Interstitial Zn in 3C-SiC (1×10²⁰ cm⁻³ of defects in the +2 charge state, neglecting phonon-carrier scattering) was studied in HSE06 (partly with r2SCAN force constants) + T-matrix and Boltzmann transport (remark: the same calculation in r2SCAN missed its lab check on dopants that give free carriers; the defect's scattering is probably a little low; may not be converged in the phonon mesh), where its phonon thermal conductivity at 200 K equals 294 W m-1 K-1, its phonon thermal conductivity at 400 K equals 168 W m-1 K-1 and its phonon thermal conductivity at 600 K equals 122 W m-1 K-1. Within PBEsol (partly with r2SCAN force constants) + T-matrix and Boltzmann transport, As substituting for Al in 2H-AlN (+2 charge state, 1 × 10²⁰ defects per cm³, excluding scattering by free carriers, isotropic average) (remark: the same calculation in r2SCAN missed its lab check on dopants that give free carriers; the defect's scattering is probably a little low) is found to have a phonon thermal conductivity at 200 K of 244 W m-1 K-1, a phonon thermal conductivity at 400 K of 125 W m-1 K-1 and a phonon thermal conductivity at 600 K of 86.5 W m-1 K-1. Within r2SCAN + T-matrix and Boltzmann transport, In on Ga's site in wurtzite GaN [P63mc] (neutral, 1e20 defects/cm³, averaged over directions) (remark: this method missed its lab check) is found to have a phonon thermal conductivity at 200 K of 219 W m-1 K-1, a phonon thermal conductivity at 400 K of 114 W m-1 K-1 and a phonon thermal conductivity at 600 K of 79.1 W m-1 K-1. Within PBEsol (partly with r2SCAN force constants) + T-matrix and Boltzmann transport, interstitial P in BN [F-43m] (1×10²⁰ cm⁻³ of defects in the +3 charge state, neglecting phonon-carrier scattering) (remark: the same calculation in r2SCAN missed its lab check on dopants that give free carriers; the defect's scattering is probably a little low; from a small supercell, whose images affect the defect strongly) is found to have a phonon thermal conductivity at 200 K of 558 W m-1 K-1, a phonon thermal conductivity at 400 K of 245 W m-1 K-1 and a phonon thermal conductivity at 600 K of 202 W m-1 K-1. Cl substituting for As in cubic BAs (charge q = 0, 2S = 2, n_def = 1×10²⁰ cm⁻³) was studied in r2SCAN + T-matrix and Boltzmann transport (remark: this method missed its lab check; leaves out scattering by the defect's spin or reorientation), where its phonon thermal conductivity at 200 K equals 177 W m-1 K-1, its phonon thermal conductivity at 400 K equals 112 W m-1 K-1 and its phonon thermal conductivity at 600 K equals 90.2 W m-1 K-1. Within PBEsol (partly with r2SCAN force constants) + T-matrix and Boltzmann transport, Si substituting for Zn in ZnInGaO4 [R3m] (ordered structure, charge state +2, phonon-carrier scattering neglected, defect concentration 1×10²⁰ cm⁻³, directionally averaged) (remark: the same calculation in r2SCAN missed its lab check on dopants that give free carriers; the defect's scattering is probably a little low; the real, disordered material conducts heat much less well) is found to have a phonon thermal conductivity at 200 K of 26.8 W m-1 K-1, a phonon thermal conductivity at 400 K of 12.9 W m-1 K-1 and a phonon thermal conductivity at 600 K of 8.53 W m-1 K-1. Within r2SCAN + T-matrix and Boltzmann transport, Fe substituting for In in zincblende InP (defect conc. 1E20/cm3, q = -1, 4 unpaired e⁻, excl. free-carrier scattering) (remark: this method missed its lab check on dopants that give free carriers; the defect's scattering is probably a little low; leaves out scattering by the defect's spin or reorientation) is found to have a phonon thermal conductivity at 200 K of 50.5 W m-1 K-1, a phonon thermal conductivity at 400 K of 27.2 W m-1 K-1 and a phonon thermal conductivity at 600 K of 17.7 W m-1 K-1. Na on C's site in C [Fd-3m] (charge +1, 2 unpaired electrons, no free-carrier scattering, 1e20 defects/cm³) was studied in HSE06 (partly with r2SCAN force constants) + T-matrix and Boltzmann transport (remark: the same calculation in r2SCAN missed its lab check on dopants that give free carriers; leaves out scattering by the defect's spin or reorientation; rough, as its spin state depends on the k-points), where its phonon thermal conductivity at 200 K equals 995 W m-1 K-1, its phonon thermal conductivity at 400 K equals 525 W m-1 K-1 and its phonon thermal conductivity at 600 K equals 445 W m-1 K-1. P on Zn's site in wurtzite ZnO [P63mc] (charge +3, no free-carrier scattering, 1e20 defects/cm³, averaged over directions) was studied in PBEsol (partly with r2SCAN force constants) + T-matrix and Boltzmann transport (remark: the same calculation in r2SCAN missed its lab check on dopants that give free carriers; the defect's scattering is probably a little low), where its phonon thermal conductivity at 200 K equals 31.6 W m-1 K-1, its phonon thermal conductivity at 400 K equals 17.4 W m-1 K-1 and its phonon thermal conductivity at 600 K equals 12.0 W m-1 K-1. Cu substituting for Ga in beta-Ga2O3 (octahedral Ga site, neutral charge state, 2 unpaired electrons, defect concentration 1 × 10²⁰ cm⁻³, directionally averaged) was studied in HSE06 (partly with r2SCAN force constants) + T-matrix and Boltzmann transport (remark: the same calculation in r2SCAN missed its lab check; leaves out scattering by the defect's spin or reorientation), where its phonon thermal conductivity at 200 K equals 26.4 W m-1 K-1, its phonon thermal conductivity at 400 K equals 11.5 W m-1 K-1 and its phonon thermal conductivity at 600 K equals 7.45 W m-1 K-1. H substituting for As in zincblende AlAs [F-43m] (zero net charge, vacancy-interstitial-type complex with hydrogen off-center, concentration 1x10^20 cm^-3) was studied in HSE06 (partly with r2SCAN force constants) + T-matrix and Boltzmann transport (remark: the same calculation in r2SCAN missed its lab check), where its phonon thermal conductivity at 200 K equals 36.7 W m-1 K-1, its phonon thermal conductivity at 400 K equals 23.1 W m-1 K-1 and its phonon thermal conductivity at 600 K equals 17.6 W m-1 K-1. Within HSE06 (partly with r2SCAN force constants) + T-matrix and Boltzmann transport, Na substituting for Mg in rocksalt MgO (1×10²⁰ cm⁻³ of defects in the -1 charge state, neglecting phonon-carrier scattering) (remark: the same calculation in r2SCAN missed its lab check on dopants that give free carriers; the defect's scattering is probably a little low) is found to have a phonon thermal conductivity at 200 K of 81.8 W m-1 K-1, a phonon thermal conductivity at 400 K of 37.2 W m-1 K-1 and a phonon thermal conductivity at 600 K of 23.4 W m-1 K-1. Within PBEsol (partly with r2SCAN force constants) + T-matrix and Boltzmann transport, Al on In's site in wurtzite InN [P63mc] (neutral, 1e20 defects/cm³, averaged over directions) (remark: the same calculation in r2SCAN missed its lab check; the host's gap nearly or wholly closes in this functional) is found to have a phonon thermal conductivity at 200 K of 93.2 W m-1 K-1, a phonon thermal conductivity at 400 K of 48.0 W m-1 K-1 and a phonon thermal conductivity at 600 K of 32.5 W m-1 K-1. Within r2SCAN + T-matrix and Boltzmann transport, O on N's site in beta-Si3N4 [P63/m] (2c (on the threefold axis) N site, charge +1, no free-carrier scattering, 1e20 defects/cm³, averaged over directions) (remark: this method missed its lab check on dopants that give free carriers; the defect's scattering is probably a little low; this method makes the pure crystal's conductivity far too high) is found to have a phonon thermal conductivity at 200 K of 333 W m-1 K-1, a phonon thermal conductivity at 400 K of 127 W m-1 K-1 and a phonon thermal conductivity at 600 K of 76.8 W m-1 K-1. Interstitial Si in α-Al2O3 [R-3c] (charge +4, no free-carrier scattering, 1e20 defects/cm³, averaged over directions) was studied in r2SCAN + T-matrix and Boltzmann transport (remark: this method missed its lab check on dopants that give free carriers; the defect's scattering is probably a little low), where its phonon thermal conductivity at 200 K equals 46.3 W m-1 K-1, its phonon thermal conductivity at 400 K equals 21.0 W m-1 K-1 and its phonon thermal conductivity at 600 K equals 14.5 W m-1 K-1. Within HSE06 (partly with r2SCAN force constants) + T-matrix and Boltzmann transport, C substituting for O in bixbyite In2O3 (charge state +4, off-site C (interstitial–vacancy-like), free-carrier scattering neglected, defect concentration 1×10²⁰ cm⁻³) (remark: the same calculation in r2SCAN missed its lab check on dopants that give free carriers; the defect's scattering is probably a little low; the change in the bonds probably reaches beyond the atoms calculated; rough, as an atom is too loosely held to be harmonic) is found to have a phonon thermal conductivity at 200 K of 12.3 W m-1 K-1, a phonon thermal conductivity at 400 K of 6.87 W m-1 K-1 and a phonon thermal conductivity at 600 K of 5.06 W m-1 K-1. Sn substituting for Ge in tetragonal GeO2 (uncharged defects at 1E20/cm3, mean over crystal directions) was studied in r2SCAN + T-matrix and Boltzmann transport (remark: this method missed its lab check), where its phonon thermal conductivity at 200 K equals 76.1 W m-1 K-1, its phonon thermal conductivity at 400 K equals 33.3 W m-1 K-1 and its phonon thermal conductivity at 600 K equals 21.4 W m-1 K-1. Si substituting for Be in wurtzite BeO (uncharged defects at 1E20/cm3, mean over crystal directions) was studied in r2SCAN + T-matrix and Boltzmann transport (remark: this method missed its lab check), where its phonon thermal conductivity at 200 K equals 146 W m-1 K-1, its phonon thermal conductivity at 400 K equals 108 W m-1 K-1 and its phonon thermal conductivity at 600 K equals 82.2 W m-1 K-1. Within r2SCAN + T-matrix and Boltzmann transport, O substituting for As in zincblende GaAs (1×10²⁰ cm⁻³ defects in the -1 charge state, O displaced from the lattice site on relaxation, without phonon–carrier scattering) (remark: this method missed its lab check on dopants that give free carriers; the defect's scattering is probably a little low; rough, as a distortion around the defect is nearly unstable) is found to have a phonon thermal conductivity at 200 K of 17.8 W m-1 K-1, a phonon thermal conductivity at 400 K of 12.1 W m-1 K-1 and a phonon thermal conductivity at 600 K of 9.30 W m-1 K-1. Within r2SCAN + T-matrix and Boltzmann transport, Mo substituting for Hf in monoclinic HfO2 [P21/c] (+2 charge state, 1 × 10²⁰ defects per cm³, excluding scattering by free carriers, isotropic average) (remark: this method missed its lab check on dopants that give free carriers; the defect's scattering is probably a little low; the host's anharmonic force constants fit less well than usual) is found to have a phonon thermal conductivity at 200 K of 17.9 W m-1 K-1, a phonon thermal conductivity at 400 K of 8.77 W m-1 K-1 and a phonon thermal conductivity at 600 K of 6.01 W m-1 K-1. tetragonal rutile SnO2 (directionally averaged) was studied in PBEsol (partly with r2SCAN force constants) + Boltzmann transport (3- and 4-phonon and isotope scattering) (remark: not checked against measurements), where its phonon thermal conductivity at 200 K equals 64.9 W m-1 K-1, its phonon thermal conductivity at 300 K equals 38.4 W m-1 K-1, its phonon thermal conductivity at 400 K equals 26.9 W m-1 K-1 and its phonon thermal conductivity at 600 K equals 16.8 W m-1 K-1. When it is measured, the thermal conductivity is 30.3 W/(m K) (ceramic, 311 K, 98% SnO2, bulk density 6.62 g/cm3). Within HSE06 (partly with r2SCAN force constants) + T-matrix and Boltzmann transport, Si substituting for P in zincblende GaP (1×10²⁰ cm⁻³ of defects in the -1 charge state, neglecting phonon-carrier scattering) (remark: the same calculation in r2SCAN missed its lab check on dopants that give free carriers; the defect's scattering is probably a little low) is found to have a phonon thermal conductivity at 200 K of 153 W m-1 K-1, a phonon thermal conductivity at 400 K of 70.0 W m-1 K-1 and a phonon thermal conductivity at 600 K of 43.6 W m-1 K-1. Interstitial Zn in diamond-cubic Ge (uncharged defects, concentration 1×10^20 cm^-3) was studied in r2SCAN + T-matrix and Boltzmann transport (remark: this method missed its lab check; sensitive to a small gap between the defect's levels), where its phonon thermal conductivity at 200 K equals 50.6 W m-1 K-1, its phonon thermal conductivity at 400 K equals 28.4 W m-1 K-1 and its phonon thermal conductivity at 600 K equals 20.0 W m-1 K-1. Within r2SCAN + T-matrix and Boltzmann transport, Sb on B's site in zinc-blende BP [F-43m] (charge +2, no free-carrier scattering, 1e20 defects/cm³) (remark: this method missed its lab check on dopants that give free carriers) is found to have a phonon thermal conductivity at 200 K of 195 W m-1 K-1, a phonon thermal conductivity at 400 K of 109 W m-1 K-1 and a phonon thermal conductivity at 600 K of 80.5 W m-1 K-1.